A (11-20)-oriented film of intermetallic YGa2 (around 8 angstroms thick, outermost gallium swapped out for lithium) was studied in optB88-vdW (remark: doubtful), where its D(E) averaged from about 0.2 eV below to about 0.2 eV above EF equals 0.947 states/eV per atom.
Within HSEsol, a (001)-oriented film of indium(I) iodide (around 12 angstroms thick, outermost indium swapped out for gold) is found to have an IP of 6.00 eV.
A two-dimensional structure of monoclinic tin platinum sulfide SnPtS4 in P2/m, no. 10 (1 layer thick) was studied in GGA-PBE, where its IP equals 6.08 eV.
Within DFT-LDA, monoclinic CdHgZn2SeS3 in Pm, no. 6 is found to have an average volume per atom of 22.2 Å³/atom.
monoclinic Mg4SSeTe2 in Pm, no. 6 was studied in AM05, where its E_f equals -1.02 eV per atom.
The (001) surface of rock-salt InN in Fm-3m (4.7 Å film) was studied in r²SCAN, where its E_surf equals 0.98 J/m^2.
In experiments on ZrO2 (tetragonal, P42/nmc), the mean surface energy is 0.9 J/m² (powder, nanostructure, surface enthalpy, nanocrystalline, area from XRD crystallite size, oxide melt solution calorimetry). Within RPBE, a (100)-oriented surface of t-zirconium dioxide (d_slab = 5.4 Å) (remark: doubtful: it includes the strain energy of another functional's geometry) is found to have an E_surf of 1.52 J/m^2.
A neutral W-site vacancy in trigonal ZrWS3Se in P3m1, no. 156 (24-site supercell, all Δμ = 0 relative to the elemental phases) was studied in GGA-PBE (remark: doubtful: it includes the strain energy of another functional's geometry), where its E_f equals 5.41 eV.